Computed values

Task: estimate the GGA-PBE result for cubic Ni4SiGeO8 [F-43m] (-3% biaxial strain in the (001) plane).
Answer: density 5.720 g/cc, average nearest-neighbor distance ⟨d_NN⟩ 1.807 Å, shortest bond length from O to its first coordination sphere 1.664 Å, distance from O to its farthest first-shell neighbor 1.790 Å and ε_zz (z normal to the (001) plane) 2.861 %

Task: estimate the GGA-PBE result for CaY [Pm-3m].
Answer: density of states N(E) averaged over approximately E_F ± 0.2 eV 1.674 states/eV per atom, average v_F 2.335 10⁵ m/s, Hill-averaged shear modulus G_H 12.61 GPa, VRH-averaged elastic modulus E 32.86 GPa, C11 33.43 GPa and C12 25.01 GPa

Task: estimate the MACE-MPA-0 (machine-learned potential) result for orthorhombic niobium titanium oxide (NbTi3O8) [Pmm2] (+3% biaxial strain in the (100) plane).
Answer: elastic strain energy 15.46 meV/atom and mean in-plane stress (negative in compression) 4.475 GPa

Q: What does MACE-MPA-0 (machine-learned potential) give for trigonal cadmium magnesium zinc oxide (Cd3MgZn2O6) [P31m] (remark: without LO-TO splitting)?
A: The maximum zone-center phonon frequency (no LO-TO splitting) is 523 cm^-1.

Q: What does r²SCAN give for Nb5CN4 [R-3m]?
A: The a is 3.136 Å, the length of lattice vector c is 38.27 Å, the density is 8.138 g/cc, the average nearest-neighbor distance ⟨d_NN⟩ is 2.196 Å, the shortest bond length from C to its first coordination sphere is 2.176 Å and the distance from C to its farthest first-shell neighbor is 2.176 Å.

Q: What does LAK give for Hf2TiC3 [P-3m1] (+1.5% biaxial strain in the (0001) plane)?
A: The density of states N(E) averaged over approximately E_F ± 0.2 eV is 0.121 states/eV per atom.

Q: What does PBE+U give for spinel VMg2O4 (spins ferromagnetic)?
A: The highest spin magnetic moment among all atomic sites is 1.162 μ_B.

Task: estimate the GW (G₀W₀@PBE) result for tetragonal Cu2CN2 [I4/mmm] (-0.75% biaxial strain in the (100) plane).
Answer: computed E_g (direct) 1.935 eV

Q: What does PBE+D3(BJ) give for InB2As3 [P-3m1]?
A: The density is 5.780 g/cc, the average nearest-neighbor distance ⟨d_NN⟩ is 2.133 Å, the a is 3.375 Å, the length of lattice vector c is 21.04 Å and the average distance from the In site to its first coordination shell is 2.448 Å.

Task: estimate the GGA-PBEsol result for tetragonal Co-Fe-Pt-Ni compound CoFePt3Ni3 [P-4m2].
Answer: computed band-gap energy 0.00 eV

Q: What does GGA-PBEsol give for triclinic Te2Se7 [P1] (at 0.5 GPa)?
A: The volume is 25.2 Å3/atom.

Q: What does MACE-MPA-0 (machine-learned potential) give for CoCu2 [I4/mmm]?
A: The C44 is 94.02 GPa, the Voigt-Reuss-Hill Poisson ratio ν_VRH is 0.323, the longitudinal acoustic velocity (polycrystalline average) is 5.051 km s⁻¹, the transverse sound velocity v_t of the polycrystalline aggregate is 2.581 km s⁻¹ and the Debye characteristic temperature from elastic data is 380.1 K.